Q: What does HSE06 hybrid DFT give for Fe<sub>12</sub>Co<sub>3</sub>Ni (Pm-3m, cubic) (remark: doubtful: it includes the strain energy of another functional's geometry)?
A: The ΔH<sub>mix</sub> relative to Fe<sub>3</sub>Co (Fm-3m) and Fe<sub>3</sub>Ni (Fm-3m) is -8.000 meV/atom.